Calculated properties

HfAu5Zn4 (space group P4/mmm) by BEEF-vdW → electronic density of states near the Fermi level (within about 0.4 eV) 0.393 states/eV per atom
Al$_2$PdPtCa (space group P4/nmm), neutral missing Al atom (5-fold site), 30-atom cell by HSEsol → electronic density of states near the Fermi level (within about 0.4 eV) 0.362 states/eV per atom